First-principles data

Crystal & Space group & System & Functional & Remark & Electron effective mass [m₀] & expt. \\
\hline
C4H16B5NO11 & P1, triclinic & -0.75% equibiaxial strain in (001) & HSE06+D3 & - & 0.72 & - \\
SiO2 & P6322 & -0.8% uniaxial strain along [11-20] & LDA & - & 0.58 & SiO2 (amorphous): electron mass 0.5 m_e (film, tunnelling effective mass, thermally grown thin oxide, Fowler-Nordheim tunnelling) \\
CsTlZn2Sb2 & P-3m1, trigonal & - & TASK & - & 0.24 & - \\
chalcopyrite CdSiAs2 & - & - & GGA-PBEsol & - & 0.05 & - \\
C9H7N3OSe & P-1, triclinic & - & r2SCAN+D3(BJ) & doubtful & 5.11 & - \\
RhC6N6H3 & P-31m, trigonal & (0001)-plane biaxial strain: +2.4%, cell clamped out of plane & GGA-PBEsol & - & 1.94 & - \\
LuBiH2O2S2 & Pm, monoclinic & same cell size and shape as YLuH2O2S2 & LAK & - & 0.46 & - \\
C6H6BrN & P21/m & at 3 GPa & PBEsol+D3 & - & 2.84 & - \\